First-principles data

Calculations on Ba4GeAs4 (No. 137) with HSE06 yield a computed band gap of 0.8 eV.